Simulation summary

Crystal; Space group; Theory; Modulus of rigidity (G) [GPa]; Young's modulus [GPa]
HfThSc3CN4; C2/m; r²SCAN; 114; 282
TaCuCs2Se4; P2/c; r2SCAN+rVV10; 7; 18
Pa3TlO8; R-3m; PBEsol; 50; 131
YDyF6; P321; r²SCAN; 61; 159